We ran HSE06 on r2SCAN geometries on a Ga atom (bonded to 4 O at 1.84 to 1.93 Å) in reduced-density amorphous InGaZnO4 (ρ = 4.75 g cm⁻³) (sample 2, generated by quenching, no defect introduced) (remark: such values missed their lab check; a learned potential made the glass) and found that its quadrupole coupling C_Q of ⁷¹Ga is 36.1 MHz.